Calculated properties

C8H12Cl2O4 (P21/c) by r²SCAN+rVV10 → electron effective mass m* 8.80 mₑ
orthorhombic RbInH2 (Cmcm) by DFT (r2SCAN) → electron effective mass m* 0.14 mₑ
orthorhombic FrCuNpSe3 (Cmcm) by r²SCAN+rVV10 → electron effective mass m* 4.00 mₑ
orthorhombic CsCr3O8 (Pnma) by r²SCAN+U → electron effective mass m* 6.90 mₑ
cubic TiV2O4 (Fd-3m) by r²SCAN+U → electron effective mass m* 4.80 mₑ
monoclinic Li2CoGeS4 (Pc) by DFT (r2SCAN) → electron effective mass m* 2.90 mₑ
YAgSnSe3 (Cmcm) by DFT (r2SCAN) → electron effective mass m* 0.43 mₑ
Ba2AlSbO6 (Fm-3m) by DFT (r2SCAN) → electron effective mass m* 0.29 mₑ
tetragonal Al2AmTe4 (P4/nbm) by r²SCAN+rVV10 → electron effective mass m* 0.25 mₑ
NiPSe3 (R-3) by r²SCAN+rVV10 → electron effective mass m* 1.90 mₑ
monoclinic CdGeI4 (C2/m) by r²SCAN+rVV10 → electron effective mass m* 0.56 mₑ
Rb2HoPuTe4 (P2/m) by r²SCAN+rVV10 → electron effective mass m* 12.00 mₑ
orthorhombic CaYCuS3 (Pnma) by DFT (r2SCAN) → electron effective mass m* 0.71 mₑ
monoclinic AgZrSi2O7 (C2) by DFT (r2SCAN) → electron effective mass m* 7.80 mₑ
monoclinic C18H16N2S3 (C2/c) by r²SCAN+rVV10 → electron effective mass m* 6.10 mₑ
tetragonal Rb2VBr2Cl4 (I4/mmm) by r²SCAN+U+rVV10 → electron effective mass m* 2.80 mₑ
monoclinic LiTaAs2O6 (C2) by DFT (r2SCAN) → electron effective mass m* 2.70 mₑ
orthorhombic YZnInTe3 (Pnma) by r²SCAN+rVV10 → electron effective mass m* 0.50 mₑ
Lu2MnSe4 (Fd-3m) by r²SCAN+rVV10 → electron effective mass m* 0.48 mₑ
monoclinic Li5PuO5 (C2/m) by DFT (r2SCAN) → electron effective mass m* 43.00 mₑ
LaY3Te6 (P21/m) by r²SCAN+rVV10 → electron effective mass m* 0.78 mₑ
monoclinic KNd3Te8 (P21/c) by r²SCAN+rVV10 → electron effective mass m* 0.48 mₑ
Nd5As4O12Cl3 (P2/c) by DFT (r2SCAN) → electron effective mass m* 2.30 mₑ
monoclinic Cs3Rb2InCl6 (C2/m) by r²SCAN+rVV10 → electron effective mass m* 0.79 mₑ
monoclinic K2Ag2NpS4 (C2/m) by DFT (r2SCAN) → electron effective mass m* 8.50 mₑ
NaGaSiS4 (Cmcm) by DFT (r2SCAN) → electron effective mass m* 0.37 mₑ
PdP3O9 (Cc) by DFT (r2SCAN) → electron effective mass m* 6.40 mₑ
triclinic Be2(BO3)(OH)·H2O (P1) by r²SCAN+rVV10 → electron effective mass m* 0.55 mₑ
ZrS2 (R-3m) by r²SCAN+rVV10 → electron effective mass m* 0.64 mₑ
trigonal Cs3Y(BO3)2 (P-3m1) by DFT (r2SCAN) → electron effective mass m* 0.64 mₑ
Mo2SeS3 (P3m1) by r²SCAN+rVV10 → electron effective mass m* 0.67 mₑ
rhombohedral Rb3K2CuAs2 (R-3m) by r²SCAN+rVV10 → electron effective mass m* 0.24 mₑ